At the HSE06@PBE level, a 2D sheet of PbF4 [I4/mmm] (number of layers: 1) shows a calculated energy gap of 4.55 eV.